First-principles data

Compound, Space group, System, Functional, Remark, Result
TaRu2Al, P4/mmm, "(110) surface, 6.6 Å film", LDA, doubtful: it includes the strain energy of another functional's geometry, surface energy 2.8 J/m²
ScInGa2O6, P-3m1, "(10-10) surface, 11.5 Å film", GGA-PBE, -, electron affinity 4.4 eV
trigonal Cu4Cl3Br, P3m1, "S substitutional on Cl (site 3 of 3), 1-in-12 replacement", GGA-PBEsol, -, calculated widest gap near the Fermi level 0.575 eV; calculated gap between filled and empty levels 0.000 eV
hexagonal silicon carbide, P6_3/mmc, "neutral Si vacancy, 48-atom supercell", GGA-PBE, doubtful, density of states within about 0.4 eV of the Fermi level 0.223 states/eV per atom